crystal, system, theory, remark, result
polar orthorhombic ZrO2 (space group 29) with cation-site Gd at 6.25% and compensating O vacancies on 1.56% of the O sublattice, "(001) film at -2% biaxial strain, one quasi-random Zr30Gd2O63 cell, single domain, axis 1 the long one and 3 along the polarization as counted from fluorite", r²SCAN+rVV10, not checked against measurements; functionals disagree widely, piezoelectric constant e33 -0.09 C/m²
wurtzite polymorph of AlN, "stress-free, single domain", GGA-PBEsol, -, "piezoelectric constant e33 1.59 C/m²; piezoelectric constant e31 -0.64 C/m²; piezoelectric constant e15 -0.34 C/m²; effective piezoelectric stress coefficient e31,f of a clamped film -1.12 C/m²"
La-doped wurtzite Al0.75Sc0.25N with La on 8.33% of cation sites, "stress-free, one quasi-random Al32Sc12La4N48 cell, single domain", HSE, not checked against measurements, "piezoelectric constant e33 2.29 C/m²; piezoelectric constant e31 -0.64 C/m²; piezoelectric constant e15 -0.41 C/m²; effective piezoelectric stress coefficient e31,f of a clamped film -1.82 C/m²"
wurtzite GaN co-doped with Zn (12.5% of cation sites) and Si (12.5% of cation sites), "stress-free, one quasi-random Ga36Zn6Si6N48 cell, single domain", r²SCAN, not checked against measurements, "piezoelectric constant e33 0.66 C/m²; piezoelectric constant e31 -0.40 C/m²; piezoelectric constant e15 -0.27 C/m²; effective piezoelectric stress coefficient e31,f of a clamped film -0.57 C/m²"
polar orthorhombic Hf0.5Zr0.5O2 (space group 29) with cation-site Y at 6.25% and compensating O vacancies on 1.56% of the O sublattice, "(111) film at +2% biaxial strain, one quasi-random Hf15Zr15Y2O63 cell, single domain, axis 1 the long one and 3 along the polarization as counted from fluorite", DFT-LDA, not checked against measurements, piezoelectric constant e33 -1.25 C/m²; piezoelectric constant e31 -1.31 C/m²; piezoelectric constant e32 -1.57 C/m²; piezoelectric constant e15 -0.15 C/m²; piezoelectric constant e24 0.81 C/m²
wurtzite AlN with Zn on 16.7% of the cation sites and Ti on 16.7% of the cation sites, "(0001) film at -2% biaxial strain, one quasi-random Al32Zn8Ti8N48 cell, single domain", GGA-PBEsol, not checked against measurements, "piezoelectric constant e33 1.16 C/m²; piezoelectric constant e31 -0.69 C/m²; piezoelectric constant e15 -0.39 C/m²; effective piezoelectric stress coefficient e31,f of a clamped film -1.13 C/m²"
wurtzite GaN with Be on 8.33% of the cation sites and Zr on 8.33% of the cation sites, "stress-free, one quasi-random Ga40Be4Zr4N48 cell, single domain", HSE, not checked against measurements, "piezoelectric constant e33 1.03 C/m²; piezoelectric constant e31 -0.42 C/m²; piezoelectric constant e15 -0.26 C/m²; effective piezoelectric stress coefficient e31,f of a clamped film -0.74 C/m²"
polar orthorhombic (Pca21) Hf0.5Zr0.5O2 with Si on 6.25% of the cation sites, "stress-free, one quasi-random Hf15Zr15Si2O64 cell, single domain, axis 1 the long one and 3 along the polarization as counted from fluorite", r²SCAN+rVV10, not checked against measurements, piezoelectric constant e33 -1.78 C/m²; piezoelectric constant e31 -2.07 C/m²; piezoelectric constant e32 -1.57 C/m²; piezoelectric constant e15 -0.41 C/m²; piezoelectric constant e24 0.71 C/m²